Ag2SnBi (P4/mmm); r2SCAN; EFG tensor eigenvalue Vzz for Ag -2.32 ×10²¹ V/m²; asymmetry parameter of the electric field gradient at Ag 0.00; EFG tensor eigenvalue Vzz for Sn -2.11 ×10²¹ V/m²; asymmetry parameter of the electric field gradient at Sn 0.00; EFG tensor eigenvalue Vzz for Bi 4.34 ×10²¹ V/m²; asymmetry parameter of the electric field gradient at Bi 0.00
Cu3PdY2 (Pmm2); r2SCAN; EFG tensor eigenvalue Vzz for Pd 7.28 ×10²¹ V/m²; asymmetry parameter of the electric field gradient at Pd 0.23; magnitude of the Pd quadrupole coupling constant 116 MHz; highest-frequency Pd NQR line 34.5 MHz
InIr2La2 (Immm); r2SCAN; EFG tensor eigenvalue Vzz for La -9.15 ×10²¹ V/m²; asymmetry parameter of the electric field gradient at La 0.79; magnitude of the La quadrupole coupling constant 45.6 MHz; highest-frequency La NQR line 9.11 MHz; EFG tensor eigenvalue Vzz for In 17.5 ×10²¹ V/m²; asymmetry parameter of the electric field gradient at In 0.43
BiO8RbSe2 (R-3); r2SCAN; EFG tensor eigenvalue Vzz for Rb 3.15 ×10²¹ V/m²; asymmetry parameter of the electric field gradient at Rb 0.00; magnitude of the Rb quadrupole coupling constant 10.2 MHz; highest-frequency Rb NQR line 5.08 MHz; EFG tensor eigenvalue Vzz for Bi -3.30 ×10²¹ V/m²; asymmetry parameter of the electric field gradient at Bi 0.00
Cu2Se2Sr (P-3m1); r2SCAN; EFG tensor eigenvalue Vzz for Sr -1.50 ×10²¹ V/m²; asymmetry parameter of the electric field gradient at Sr 0.00; magnitude of the Sr quadrupole coupling constant 11.1 MHz; highest-frequency Sr NQR line 1.85 MHz; EFG tensor eigenvalue Vzz for Cu 1.06 ×10²¹ V/m²; asymmetry parameter of the electric field gradient at Cu 0.00
HfTi2Ni4As4 (Pm); r2SCAN; EFG tensor eigenvalue Vzz for Hf -13.3 ×10²¹ V/m²; asymmetry parameter of the electric field gradient at Hf 0.89; magnitude of the Hf quadrupole coupling constant 1086 MHz; highest-frequency Hf NQR line 213 MHz
BaGaIn2Ru (P4/mmm); r2SCAN; EFG tensor eigenvalue Vzz for Ga -19.9 ×10²¹ V/m²; asymmetry parameter of the electric field gradient at Ga 0.00; magnitude of the Ga quadrupole coupling constant 82.3 MHz; highest-frequency Ga NQR line 41.2 MHz
Al4Au2GaLa (P4/nmm); r2SCAN; EFG tensor eigenvalue Vzz for La 11.5 ×10²¹ V/m²; asymmetry parameter of the electric field gradient at La 0.00; magnitude of the La quadrupole coupling constant 57.1 MHz; highest-frequency La NQR line 12.2 MHz; EFG tensor eigenvalue Vzz for Ga -2.35 ×10²¹ V/m²; asymmetry parameter of the electric field gradient at Ga 0.00
AlTi2V (P4/mmm); r2SCAN; EFG tensor eigenvalue Vzz for Ti 0.12 ×10²¹ V/m²; asymmetry parameter of the electric field gradient at Ti 0.00; magnitude of the Ti quadrupole coupling constant 0.744 MHz; highest-frequency Ti NQR line 0.159 MHz; EFG tensor eigenvalue Vzz for V 2.36 ×10²¹ V/m²; asymmetry parameter of the electric field gradient at V 0.00
brannerite-type MgO6V2; r²SCAN+rVV10; EFG tensor eigenvalue Vzz for Mg -0.72 ×10²¹ V/m²; asymmetry parameter of the electric field gradient at Mg 0.98; magnitude of the Mg quadrupole coupling constant 3.46 MHz; highest-frequency Mg NQR line 0.918 MHz; EFG tensor eigenvalue Vzz for V 4.41 ×10²¹ V/m²; asymmetry parameter of the electric field gradient at V 0.32
AcZnIO6 (P312); r2SCAN; EFG tensor eigenvalue Vzz for Zn 2.34 ×10²¹ V/m²; asymmetry parameter of the electric field gradient at Zn 0.00; magnitude of the Zn quadrupole coupling constant 6.91 MHz; highest-frequency Zn NQR line 2.07 MHz; EFG tensor eigenvalue Vzz for Ac -26.7 ×10²¹ V/m²; asymmetry parameter of the electric field gradient at Ac 0.00
Au3In (P6_3/mmc); r2SCAN; EFG tensor eigenvalue Vzz for In -4.44 ×10²¹ V/m²; asymmetry parameter of the electric field gradient at In 0.00; magnitude of the In quadrupole coupling constant 82.9 MHz; highest-frequency In NQR line 13.8 MHz
GeMo5Nb6 (Immm); r2SCAN; EFG tensor eigenvalue Vzz for Ge 1.26 ×10²¹ V/m²; asymmetry parameter of the electric field gradient at Ge 0.99; magnitude of the Ge quadrupole coupling constant 5.99 MHz; highest-frequency Ge NQR line 0.914 MHz
Ca3ScTe6Y2 (C2/m); r²SCAN+rVV10; EFG tensor eigenvalue Vzz for Y -0.50 ×10²¹ V/m²; asymmetry parameter of the electric field gradient at Y 0.01; EFG tensor eigenvalue Vzz for Sc -0.41 ×10²¹ V/m²; asymmetry parameter of the electric field gradient at Sc 0.19; magnitude of the Sc quadrupole coupling constant 2.20 MHz; highest-frequency Sc NQR line 0.470 MHz
Cl6Rb3Zn (Cmc2_1); r²SCAN+rVV10; EFG tensor eigenvalue Vzz for Zn 1.32 ×10²¹ V/m²; asymmetry parameter of the electric field gradient at Zn 0.31; magnitude of the Zn quadrupole coupling constant 3.91 MHz; highest-frequency Zn NQR line 1.15 MHz
Nb5Ta2Ti4 (P-1); r2SCAN; EFG tensor eigenvalue Vzz for Ta 3.10 ×10²¹ V/m²; asymmetry parameter of the electric field gradient at Ta 0.40; magnitude of the Ta quadrupole coupling constant 238 MHz; highest-frequency Ta NQR line 50.1 MHz
MnIrSe4 (P2/m); r²SCAN+rVV10; EFG tensor eigenvalue Vzz for Mn 2.20 ×10²¹ V/m²; asymmetry parameter of the electric field gradient at Mn 0.50; magnitude of the Mn quadrupole coupling constant 17.5 MHz; highest-frequency Mn NQR line 5.03 MHz
CuNi3 (P4/mmm); r2SCAN; EFG tensor eigenvalue Vzz for Cu -0.21 ×10²¹ V/m²; asymmetry parameter of the electric field gradient at Cu 0.00; magnitude of the Cu quadrupole coupling constant 1.11 MHz; highest-frequency Cu NQR line 0.554 MHz
Mg3VO4 (Cmmm); r²SCAN+U; EFG tensor eigenvalue Vzz for V 0.41 ×10²¹ V/m²; asymmetry parameter of the electric field gradient at V 0.51; magnitude of the V quadrupole coupling constant 0.517 MHz; highest-frequency V NQR line 0.108 MHz
KNaTcBr6 (P-31c); r²SCAN+rVV10; EFG tensor eigenvalue Vzz for Br 33.8 ×10²¹ V/m²; asymmetry parameter of the electric field gradient at Br 0.11; magnitude of the Br quadrupole coupling constant 252 MHz; highest-frequency Br NQR line 126 MHz
AgAlGaMg2 (P2_1/m); r2SCAN; EFG tensor eigenvalue Vzz for Ag 9.05 ×10²¹ V/m²; asymmetry parameter of the electric field gradient at Ag 0.47; EFG tensor eigenvalue Vzz for Ga 6.57 ×10²¹ V/m²; asymmetry parameter of the electric field gradient at Ga 0.23; magnitude of the Ga quadrupole coupling constant 27.2 MHz; highest-frequency Ga NQR line 13.7 MHz
Cl6KMnRh (P312); r²SCAN+U+rVV10; EFG tensor eigenvalue Vzz for K -1.40 ×10²¹ V/m²; asymmetry parameter of the electric field gradient at K 0.00; magnitude of the K quadrupole coupling constant 2.05 MHz; highest-frequency K NQR line 1.02 MHz; EFG tensor eigenvalue Vzz for Mn 1.16 ×10²¹ V/m²; asymmetry parameter of the electric field gradient at Mn 0.00
C6H12N2O6P2Zn2 (P21/c); r²SCAN+rVV10; EFG tensor eigenvalue Vzz for N -7.44 ×10²¹ V/m²; asymmetry parameter of the electric field gradient at N 0.13; magnitude of the N quadrupole coupling constant 3.68 MHz; highest-frequency N NQR line 2.87 MHz; EFG tensor eigenvalue Vzz for Zn 5.07 ×10²¹ V/m²; asymmetry parameter of the electric field gradient at Zn 0.69
CrMn3Nb2 (R-3m); r2SCAN; EFG tensor eigenvalue Vzz for Nb -3.23 ×10²¹ V/m²; asymmetry parameter of the electric field gradient at Nb 0.00; magnitude of the Nb quadrupole coupling constant 25.0 MHz; highest-frequency Nb NQR line 4.16 MHz; EFG tensor eigenvalue Vzz for Cr -1.68 ×10²¹ V/m²; asymmetry parameter of the electric field gradient at Cr 0.00
Ca4InSnP2 (Amm2); r²SCAN+rVV10; EFG tensor eigenvalue Vzz for In -4.35 ×10²¹ V/m²; asymmetry parameter of the electric field gradient at In 0.74; magnitude of the In quadrupole coupling constant 81.3 MHz; highest-frequency In NQR line 12.9 MHz; EFG tensor eigenvalue Vzz for Sn 11.0 ×10²¹ V/m²; asymmetry parameter of the electric field gradient at Sn 0.30
BSb2Zr6 (P-62m); r2SCAN; EFG tensor eigenvalue Vzz for B -0.86 ×10²¹ V/m²; asymmetry parameter of the electric field gradient at B 0.00; magnitude of the B quadrupole coupling constant 0.842 MHz; highest-frequency B NQR line 0.421 MHz; EFG tensor eigenvalue Vzz for Sb 0.55 ×10²¹ V/m²; asymmetry parameter of the electric field gradient at Sb 0.00
Ca10O26P6 (P-3); r2SCAN; EFG tensor eigenvalue Vzz for P 0.52 ×10²¹ V/m²; asymmetry parameter of the electric field gradient at P 0.49
HfP2S8 (C2/m); r²SCAN+rVV10; EFG tensor eigenvalue Vzz for Hf 12.0 ×10²¹ V/m²; asymmetry parameter of the electric field gradient at Hf 0.71; magnitude of the Hf quadrupole coupling constant 980 MHz; highest-frequency Hf NQR line 199 MHz; EFG tensor eigenvalue Vzz for P 2.45 ×10²¹ V/m²; asymmetry parameter of the electric field gradient at P 0.08
NPdPtSr2 (P4/mmm); r2SCAN; EFG tensor eigenvalue Vzz for Sr -8.51 ×10²¹ V/m²; asymmetry parameter of the electric field gradient at Sr 0.06; magnitude of the Sr quadrupole coupling constant 62.8 MHz; highest-frequency Sr NQR line 10.5 MHz; EFG tensor eigenvalue Vzz for N -0.50 ×10²¹ V/m²; asymmetry parameter of the electric field gradient at N 0.00
AuSb2As (Cm); r2SCAN; EFG tensor eigenvalue Vzz for As 1.13 ×10²¹ V/m²; asymmetry parameter of the electric field gradient at As 0.52; magnitude of the As quadrupole coupling constant 8.51 MHz; highest-frequency As NQR line 4.44 MHz
IrTi4Zn (P4/mmm); r2SCAN; EFG tensor eigenvalue Vzz for Zn -1.71 ×10²¹ V/m²; asymmetry parameter of the electric field gradient at Zn 0.00; magnitude of the Zn quadrupole coupling constant 5.05 MHz; highest-frequency Zn NQR line 1.51 MHz
GeIr2Mg (Cmcm); r2SCAN; EFG tensor eigenvalue Vzz for Mg -1.23 ×10²¹ V/m²; asymmetry parameter of the electric field gradient at Mg 0.52; magnitude of the Mg quadrupole coupling constant 5.94 MHz; highest-frequency Mg NQR line 1.70 MHz; EFG tensor eigenvalue Vzz for Ge 8.44 ×10²¹ V/m²; asymmetry parameter of the electric field gradient at Ge 0.71